| formula | space group | case | method | remark | result |
|---|---|---|---|---|---|
| orthorhombic HfO2 | Pca21 | carbon dopant on an oxygen site complexed with a tantalum dopant on a hafnium site, lowest-energy structure taken separately for each charge | HSE | its two charges lie on unlike sites or axes; not checked against measurements | (+3/-1) defect level above the top of the valence band 2.85 eV; ∂(ε(+3/-1) − E_VBM)/∂P -2 meV/GPa; pressure coefficient of the (+3/-1) transition level relative to the conduction band, as depth below the CBM 11 meV/GPa |
| homogeneous gas-phase protolytic reaction between TaBr3F2 and HF producing TaBr2F3 and HBr | - | - | PBE0-D3(BJ)//ωB97X-D3(BJ) | the same calculation in ωB97M-V missed its lab check on activation energies | enthalpic barrier at 298 K from infinitely separated reactants along the singlet reaction path -7.7 kJ mol⁻¹ |
| amorphous In-Ga-Zn oxide (In:Ga:Zn = 1:2:1) | - | Ga atom (bonded to 4 O; to 5 O without the defect; 2.38 Å from the defect) at an O vacancy (charge 0; the missing O was bonded to 2 Ga and 2 Zn; nearest metals Ga at 1.3 Å, Zn at 1.8 Å, Zn at 2.0 Å, Ga at 2.4 Å and Ga at 3.2 Å) | r²SCAN | such values missed their lab check; a learned potential made the glass; includes a lasting rearrangement of the glass | quadrupole interaction constant C_Q of the ⁷¹Ga nucleus 27.0 MHz; quadrupole asymmetry parameter η 0.16 |
| zircon (ZrSiO4) | - | phosphorus dopant on a silicon site complexed with a phosphorus dopant on a silicon site, charge +1, spin 1/2, about Cs symmetry, nucleus: O with 1 Si at 1.61 Å and 2 Zr at 2.18 to 2.21 Å, 2.18 Å from the atom with the most spin | r2SCAN on HSE06 geometries | this charge is never the stable one; in a test radical the isotropic part was over 25% off the all-electron value | isotropic ¹⁷O hyperfine constant A_iso 2.28 MHz; ¹⁷O anisotropic HFCC A_aniso (A∥ = A_iso + 2A_aniso) -1.30 MHz |
| hafnon (HfSiO4) | - | fluorine dopant on an oxygen site complexed with a nitrogen dopant on an oxygen site, charge +1, spin 1/2, about Cs symmetry, nucleus: Si with 3 O at 1.62 to 1.63 Å and 1 N at 1.74 Å, 1.74 Å from the atom with the most spin | PBEsol on HSE06 geometries | the isotropic part lacks core polarization | ²⁹Si a_iso 30.7 MHz; anisotropic ²⁹Si hyperfine constant b (A∥ = a + 2b) 0.97 MHz |
| the product complex of the gas-phase protolysis Al(CH3CH(CH3)O)(CH3)2 + HBr → Al(CH3)2Br + CH3CH(CH3)OH | - | singlet | ωB97M-V//ωB97X-D3(BJ) | not checked against measurements | 298 K enthalpy referenced to the isolated reactants -131.6 kJ mol⁻¹ |
| one Pt atom adsorbed on the Ru(0001) slab with an applied equibiaxial tensile strain of 3% | - | - | r2SCAN+rVV10 | not checked against measurements | activation energy for adatom hopping along the easiest direction 0.514 eV |
| gaseous CF3OCHF2 | - | name: difluoromethyl trifluoromethyl ether | G0W0@ωB97X-D3(BJ)//ωB97X-D3(BJ) | not checked against measurements | BE of occupied level 8 (levels counted from the highest, degeneracies grouped) 20.3 eV; BE of occupied level 9 (levels counted from the highest, degeneracies grouped) 21.7 eV; BE of occupied level 10 (levels counted from the highest, degeneracies grouped) 22.1 eV; BE of occupied level 11 (levels counted from the highest, degeneracies grouped) 23.7 eV; BE of occupied level 12 (levels counted from the highest, degeneracies grouped) 25.7 eV; BE of occupied level 13 (levels counted from the highest, degeneracies grouped) 34.3 eV |
| rutile GeO2 | - | silicon dopant on a germanium site complexed with an oxygen vacancy, charge 0, C2v symmetry, local vibrational mode: the 2nd highest of 2, in a phonon gap | r²SCAN | may lie within the host's longitudinal optical band | mode kinetic energy fraction on the defect Si 0.27; mode KE fraction on one nearby O 0.07; modal KE fraction (O neighbour, 1.67 Å from defect Si) 0.06; fractional contribution to the mode's kinetic energy from the largest contributor of 3 oxygen atoms 1.76 Å from the defect's silicon 0.05; modal KE fraction (O neighbour, 1.77 Å from defect Si) 0.04; kinetic energy distribution (KED) fraction for the 2nd most contributing of 3 O atoms located 1.76 Å from the defect Si 0.04 |
| the gas-phase dissociative electron attachment e⁻ + Sn(allyl)Me3 → Sn(allyl)Me2 + CH3⁻ | - | - | CCSD(T)//ωB97X-D3(BJ) | not checked against measurements | Eth (thermochemical, 0 K) 2.91 eV |
| Ca4Hf3O10 (Ruddlesden-Popper) | - | P21/c phase under +2% (001) epitaxial strain, Ruddlesden-Popper aristotype axes chosen so that a ≤ b | DFT-LDA | the same calculation in PBEsol on the r2SCAN+rVV10 structure missed its lab check; the Ruddlesden-Popper cell can't hold tilts that may lower it | ε∞,aa 4.31; ion-clamped dielectric constant along b 4.31; optical dielectric constant along the c axis 4.20 |
| C-doped monoclinic Hf0.5Zr0.5O2 (P21/c) with C on 1.56% of anion sites and charge-compensating vacancies on 1.56% of O sites | - | cell and ions relaxed to zero stress, single Hf16Zr16CO62 SQS cell | DFT-LDA | not checked against measurements | total energy difference with respect to the polar Pca2_1 polymorph -53.9 meV per formula unit |